Calculated properties

[HSE06] (110)-oriented AgCuSn surface (#216), slab thickness = 10.7 Å (remark: doubtful: it includes the strain energy of another functional's geometry): surface energy = 0.83 J/m^2
[r2SCAN+rVV10] TiCoAl2 (R-3m), (11-20) surface, 4.1 Å film (remark: doubtful: it includes the strain energy of another functional's geometry): surface energy = 1.81 J/m^2
[r2SCAN+SOC] (001)-oriented β-BiCsS2 surface (#14), slab thickness = 10.8 Å (remark: doubtful: it includes the strain energy of another functional's geometry): surface energy = 0.22 J/m^2
[vdW-DF2] (10-10)-oriented Ga4PtRu3 surface (#166), slab thickness = 4.9 Å (remark: doubtful: it includes the strain energy of another functional's geometry): surface energy = 1.14 J/m^2